Calculated properties

Formula	Space group	Case	Method	Remark	Result
gas-phase abstraction pathway from Cu(dmap)2 + H to Cu(CH$_{3}$N(CH$_{3}$)CHCH(CH$_{3}$)O)(dmap) + H$_{2}$	-	dmap: 1-dimethylamino-2-propoxide	transition-state theory with Eckart tunneling on ωB97M-V//ωB97X-D3(BJ)	not checked against measurements	log10 of the rate constant in cm³ molecule⁻¹ s⁻¹ (100 °C, high-pressure limit) -14.7; log10 of the rate constant in cm³ molecule⁻¹ s⁻¹ (200 °C, high-pressure limit) -13.8; log10 of the rate constant in cm³ molecule⁻¹ s⁻¹ (300 °C, high-pressure limit) -13.2; log10 of the rate constant in cm³ molecule⁻¹ s⁻¹ (400 °C, high-pressure limit) -12.8
free-standing monolayer 1H-MoS$_{2}$ with a 21.8°, S-S-bonded 5-7 tilt boundary and one adsorbed Sn atom	-	-	RPBE on r2SCAN+rVV10 geometries	the same calculation in r2SCAN+rVV10 missed its lab check; the top is a crossing of two electronic states	energy relative to the free atom (at the transition state for passing through) 0.23 eV; energy relative to an adatom on the pristine sheet (at the transition state for passing through) 0.86 eV
periclase (magnesium oxide)	-	niobium-for-magnesium substitution (Nb$_{\mathrm{Mg}}$), neutral, 3 unpaired electrons, 1e20 defects/cm³	r2SCAN + T-matrix and Boltzmann transport	this method missed its lab check; leaves out scattering by the defect's spin or reorientation	lattice thermal conductivity at 200 K 58.1 W/(m K); lattice thermal conductivity at 400 K 30.6 W/(m K); lattice thermal conductivity at 600 K 20.4 W/(m K)
gaseous VH3	-	name: vanadium trihydride	ωB97X-D3(BJ)	-	Hirshfeld charge on the V atom 0.48 e; Hirshfeld charge on each H atom -0.16 e; Hirshfeld spin population on the V atom 2.09; Hirshfeld spin population on each H atom -0.03
the gas-phase reaction SiMe2(OH)2 → SiMe(OH)2 + Me	-	-	r2SCAN-D4//PBE0-D3(BJ)	-	bond dissociation enthalpy at 298 K 366.8 kJ/mol
the aqueous cleavage of the Si-B bond of Si(OH)3-BH3⁻ (a cluster model of boron-doped silicon) by HF2⁻	-	3 further explicit waters, etchant at 1 mol/L, direct path with no adduct	ωB97M-V/C-PCM//B3LYP-D4	this method missed its lab check; continuum solvation is poor at so high a charge	Gibbs energy of the reactant complex relative to the separated reactants (25 °C) 17.9 kJ/mol; Gibbs energy of the first transition state relative to the separated reactants (H transfer, 25 °C) 113.4 kJ/mol; Gibbs energy of the intermediate relative to the separated reactants (with the bond whole, 25 °C) 34.6 kJ/mol; Gibbs energy of the second transition state relative to the separated reactants (Si-F forms and Si-B breaks, 25 °C) 69.4 kJ/mol; Gibbs energy of the product complex relative to the separated reactants (25 °C) -99.3 kJ/mol
yttrium monosilicide (YSi)	Cmcm, orthorhombic	0.2 at.% excess Y	PBEsol + transition-state theory with r2SCAN vibrations	the same calculation in r2SCAN missed its lab check on diffusion in compounds; a lower path may exist	Arrhenius activation energy at 300 °C of the net-transport (not tracer) diffusivity of whole formula units (along a) 4.73 eV; log10 of the net-transport (not tracer) diffusivity of whole formula units in cm²/s at 100 °C (along a) -64.9; log10 of the net-transport (not tracer) diffusivity of whole formula units in cm²/s at 300 °C (along a) -42.7; log10 of the net-transport (not tracer) diffusivity of whole formula units in cm²/s at 400 °C (along a) -36.5
diamond cubic silicon	Fd-3m, cubic	gold-boron pair (Au$_{\mathrm{Si}}$–B$_{\mathrm{Si}}$), charge 0, spin 1, about C1 symmetry, nucleus: Si with 3 Si at 2.34 to 2.37 Å and 1 Au at 2.49 Å, 4.07 Å from the atom with the most spin	PBEsol on HSE06 geometries	the ground state is unsure; the isotropic part lacks core polarization	isotropic ²⁹Si hyperfine coupling a -49.1 MHz; axial ²⁹Si hyperfine coupling b (A∥ = a + 2b) -10.9 MHz
the reaction CH* → C* + H* on Mo(110) precovered with 10.7 O per nm²	-	1.12 nm² cell	harmonic transition-state theory on RPBE//rev-vdW-DF2	the layer has a lower arrangement that the search missed; the layer rearranges into a higher form than its reference, and a lower one may exist	log10 of the forward rate constant in s⁻¹ (200 °C) 1.3; log10 of the forward rate constant in s⁻¹ (300 °C) 3.4; log10 of the forward rate constant in s⁻¹ (400 °C) 4.8
(101) surface of α-cristobalite SiO$_{2}$ at a coverage of 4.9 NH$_{2}$ nm⁻²	-	reaction N-H* + SiCl4 → N-SiCl3* + HCl (first ligand exchange), 1.63 nm² cell	RPBE//r2SCAN+rVV10	not checked against measurements; the surface is metastable, as it has a lower form	adsorption energy before reaction (negative if bound) 0.67 eV; reaction energy (from the separated reactants to the separated products) 0.37 eV; reaction energy (from the separated reactants to the separated products, at the best site found) 0.40 eV; reaction energy (from the separated reactants to the adsorbed products, before desorption) 0.68 eV; desorption energy of the gaseous product -0.32 eV
wurtzite GaN co-doped with Mg (6.25% of cation sites) and Mo (2.08% of cation sites)	-	stress-free, one quasi-random Ga44Mg3MoN48 cell, single domain	hybrid DFT (HSE06)	the same calculation in r2SCAN+rVV10 missed its lab check	piezoelectric constant d33 3.0 pm/V; piezoelectric constant d31 -1.5 pm/V; piezoelectric constant d15 -2.9 pm/V; piezoelectric constant d33,f of a clamped film (along c) 2.19 pm/V
amorphous InGaZnO4	-	In atom (neighbours O at 2.05, 2.09, 2.24 and 2.34 Å; H at 1.75 Å; nearest metal In at 3.17 Å; 1.75 Å from the defect) at an O vacancy holding two H (charge 0; as two H on metals; the missing O was bonded to 2 In and 1 Zn; nearest metals In at 2.0 Å, In at 2.4 Å, Zn at 3.2 Å, Ga at 3.3 Å and Ga at 3.6 Å)	r2SCAN ΔSCF	not checked against measurements; a learned potential made the glass	core-level In 3d binding-energy shift (relative to its element's mean in the defect-free film) 0.24 eV
gas-phase ion-pair formation e⁻ + GaMe2(CH2tBu) → GaMe(CH2tBu)⁺ + CH3⁻ + e⁻	-	-	ωB97M-V//ωB97X-D3(BJ)	not checked against measurements	thermochemical threshold energy at 0 K 8.75 eV
the gas-phase reaction AsH2(NiPr2) → AsH2(NHiPr) + propene	-	-	transition-state theory on ωB97M(2)//PBE0-D3(BJ)	not checked against measurements	log10 of the high-pressure rate constant in s⁻¹ (200 °C) -16.6; log10 of the high-pressure rate constant in s⁻¹ (300 °C) -11.3; log10 of the high-pressure rate constant in s⁻¹ (400 °C) -7.6
an isolated pair of neutral Mg and Se atoms	-	lowest electronic state found	scalar-relativistic r2SCAN	-	highest occupied orbital energy (0.2 Å apart) -4.32 eV; highest occupied orbital energy (0.25 Å apart) -3.81 eV; highest occupied orbital energy (0.3 Å apart) -2.59 eV; highest occupied orbital energy (0.35 Å apart) -3.31 eV; highest occupied orbital energy (0.4 Å apart) -3.49 eV; highest occupied orbital energy (0.45 Å apart) -4.05 eV
isolated neutral He–Ba atom pair	-	lowest electronic state found, relative to the separate atoms	scalar-relativistic PBE0	not checked against measurements	interaction energy (0.35 Å apart) 672.0 eV; interaction energy (0.4 Å apart) 488.2 eV; interaction energy (0.45 Å apart) 366.6 eV; interaction energy (0.5 Å apart) 281.6 eV; interaction energy (0.6 Å apart) 172.2 eV; interaction energy (0.7 Å apart) 108.2 eV
4H-SiC (P63mc) with Al on 1.56% of the Si sites (7.6×10²⁰ cm⁻³)	-	periodic array of neutral dopants, site beside 4 C (hexagonal), at the undoped r2SCAN lattice, site symmetry 3m, no spin-orbit coupling	HSE06 on r2SCAN geometries	not checked against measurements; another form is close in energy, and other methods may prefer it	dopant scattering potential for holes (rms matrix element times cell volume, between states 0.59 Å⁻¹ apart and 0.14 eV from the band edge) 92 eV Å³
reaction MoCl* + H* → Mo* + HCl* on Si-terminated hexagonal MoSi2(10-11)	-	-	rev-vdW-DF2	this method missed its lab check; the saddle is mainly another motion than the bond's breaking	activation barrier from the separately adsorbed reactants 2.37 eV
single H substituting for one O in amorphous In–Ga oxide of composition In:Ga = 2:1	-	mean over sites	DD-PBE0 + transition-state theory with r2SCAN prefactors	a learned potential made the glass; not checked against measurements; in r2SCAN it would probably ionise first at some sites	log10 of the lowest-barrier hop's rate per second (charge +1, H moves among the metals, at 100 °C) -10.1; log10 of the lowest-barrier hop's rate per second (charge +1, H moves among the metals, at 250 °C) -3.3; log10 of the lowest-barrier hop's rate per second (charge +1, H moves among the metals, at 400 °C) 0.4
substrate-free ZrO$_{2}$ film with a thickness of 4 cation layers, cut parallel to the (001) plane of the polar Pca21 crystal	-	polar axis c, with 2 × (O replaced by 2 F) on each face per 27 Å² cell, faces named by its polarization as cut	one-shot HSE06 on r2SCAN+rVV10 orbitals and geometries	not checked against measurements; the film left that phase as it relaxed, and what it became depends on the search; the k-mesh can miss a band edge	ionisation energy (polarization's positive face) 8.68 eV; ionisation energy (polarization's negative face) 8.67 eV; electron affinity (polarization's positive face) 2.90 eV; electron affinity (polarization's negative face) 2.90 eV; calculated band gap (counting any surface states) 5.77 eV
CH$_{3}$NH* → CH$_{3}$* + NH* on Al/Rh-terminated RhAl(110)	-	-	rev-vdW-DF2	-	C-N distance in the transition state (breaking bond) 2.01 Å; magnitude of the transition state's imaginary frequency (rigid slab) 587 cm-1; net Bader charge on the adsorbate in the transition state -1.10 e; zero-point correction to the forward barrier -0.16 eV
an adlayer of atomic C on Ir(111)	-	1.03 nm² cell	rev-vdW-DF2	-	work function (11.6 per nm²) 6.17 eV; mean Bader charge per adsorbate (11.6 per nm²) -0.33 e; work function (12.6 per nm²) 6.24 eV; mean Bader charge per adsorbate (12.6 per nm²) -0.31 e
sinoite (disilicon dinitride oxide)	-	missing silicon atom (v$_{\mathrm{Si}}$), charge +1, spin 1/2, about C1 symmetry, nucleus: Si with 1 O at 1.64 Å and 3 N at 1.70 to 1.72 Å, 1.64 Å from the atom with the most spin	PBEsol on HSE06 geometries	the state is in doubt	net spin on the atom (in its Voronoi cell) -0.013 electrons
CO* on Rh(111) at a CO precoverage of 6.0 nm⁻²	-	1.01 nm² cell	r2SCAN+rVV10//rev-vdW-DF2	the same calculation in rev-vdW-DF2 missed its lab check on clean surfaces; the slab's lower magnetic state isn't used	adsorption energy (negative if bound) -2.11 eV; change in adsorption energy from the clean surface (positive if weaker) 0.19 eV
indium gallium oxide (amorphous, 1 In per 5 Ga)	-	Ga atom (neighbours O at 1.88, 1.89, 1.89, 1.93 and 2.06 Å; nearest metal Ga at 2.97 Å; 4.84 Å from the defect) at an O vacancy (charge +1; the missing O was bonded to 3 Ga; nearest metals Ga at 1.8 Å, Ga at 2.2 Å, Ga at 2.4 Å, Ga at 3.4 Å and Ga at 3.5 Å)	DFT (r2SCAN)	a learned potential made the glass; this form is never the stable one in HSE06	net s spin on the atom (in its PAW sphere) 0.001 electrons; net p spin on the atom (in its PAW sphere) 0.001 electrons; net d spin on the atom (in its PAW sphere) 0.001 electrons
thermal ALD of NbSi2 on Si-terminated NbSi2(10-12) from NbCp(CO)4, then SiH4	-	doses: 10 Pa for 2 s then 100 Pa for 10 s, with 5 s purges	a mean-field microkinetic model on r2SCAN+rVV10//rev-vdW-DF2 (worse than guessing on published processes)	this model missed its lab check; the model has no sink for the precursor's carbon, so any that stays limits growth; saturation is unsure, as dense layers rebuild the surface; no growth of NbSi2, with solid SiC favoured; that may be false, as this functional puts deposition too far uphill	net Nb growth per cycle (400 °C) 0.00 atoms/nm²; net Si growth per cycle (400 °C) 0.00 atoms/nm²
the reaction CH3N(C)CHCN(CH2)CH3* → CH3N(C)CHCN(CH)CH3* + H* on Co(0001)	-	-	r2SCAN+rVV10//rev-vdW-DF2	not checked against measurements; its magnetic state may differ from rev-vdW-DF2's	reaction energy (each species adsorbed separately) -0.06 eV
amorphous HfO2 with 6.7 OH per nm²	-	reaction O-H* + Hf(MeCp)2Me2 → O-Hf(MeCp)Me2* + MeCpH (Hf(MeCp)2Me2 = dimethylbis(methylcyclopentadienyl)hafnium), 1.19 nm² cell	ωB97M-V//r2SCAN+rVV10	r2SCAN+rVV10 missed its lab check on barriers; a lower path may exist; crowded by its periodic images; one patch of a glass that a learned potential made	activation barrier (from the adsorbed state) 1.65 eV; transition-state energy (relative to the separated reactants) 0.09 eV
initially clean RuAl(110) after adsorption of 1.0 Cl atoms per nm²	-	1.00 nm² cell	r2SCAN+rVV10	from a provisional projection; r2SCAN+rVV10's magnetism here may be an artefact	mean ICOHP of the intact back bonds to Ru before the modification (surface Al bonded to 1 Cl of the added atoms) -1.89 eV; mean ICOHP of the intact back bonds to Ru after the modification (surface Al bonded to 1 Cl of the added atoms) -1.72 eV
isolated neutral Be–Te atom pair	-	lowest electronic state found, classical scattering by the repulsive part of the potential, by centre-of-mass energy	scalar-relativistic PBE0	not checked against measurements	momentum-transfer cross section (at 100 eV) 2.56 Å²; momentum-transfer cross section (at 300 eV) 1.38 Å²; momentum-transfer cross section (at 1000 eV) 0.613 Å²; momentum-transfer cross section (at 3000 eV) 0.252 Å²
gaseous Te(SH)2	-	-	PBE0-D3(BJ)	-	Te-S distance (centre to ligand) 2.376 Å; intrinsic atomic orbital charge on the central Te 0.30 e; Bader charge on the central Te 0.56 e
*Al(CH3)3 + *TiI4 → *Al(CH3)3I + *TiI3 on Al-terminated Al3Ti(110)	-	-	harmonic transition-state theory on r2SCAN+rVV10//rev-vdW-DF2	the same calculation in rev-vdW-DF2 missed its lab check on barriers; close to its periodic image, so may depend on the cell's size; the path may rise further; a much lower path may exist; only an estimate, as no saddle converged	log10 of the backward rate constant in s⁻¹ (300 °C, per site at unit coverages) -1.3